Calculated properties

cyclo[CH(SiH2)CHCHCHCH] adsorbed on Si-terminated TaSi2(10-12); r2SCAN+rVV10//rev-vdW-DF2 (remark: the same calculation in rev-vdW-DF2 missed its lab check); formation energy (against SiH4(g), CH4(g) and H2(g)): 4.51 eV